Simulation summary

r2SCAN gives the potassium lutetium iron sulfide KLuFeS3 [#8] a net magnetic moment of 0.17 μB per atom.
r2SCAN+rVV10 gives the rubidium uranium selenide RbU2Se5 [#71] a formation energy of -1.48 eV per atom.
r2SCAN+U predicts that NH4FeBP2O8(OH) [P21/c] has an elastic constant (C44) of 25.4 GPa, an elastic constant (C55) of 25.2 GPa, an elastic constant (C66) of 46.2 GPa, an elastic constant (C15) of 22.5 GPa, an elastic constant (C25) of 15.3 GPa and an elastic constant (C35) of 19.9 GPa.
r2SCAN gives Y2MgAl intermetallic [#225] a colour CIELAB (L*) of 80, a colour CIELAB (a*) of 2, a colour CIELAB (b*) of 0.00 and a colour CIELAB (C*) of 2.